Simulation summary

Crystal	Space group	Functional	Density ρ [g/cc]	Energy above the lowest-energy combination of other phases [meV/atom]	Cohesive energy E_c [eV/atom]
Li₃AlCl₆	#146	r²SCAN+rVV10	1.83	49	3.62
Tl₂PbMo₂O₈	#166	r2SCAN meta-GGA	6.81	25	4.94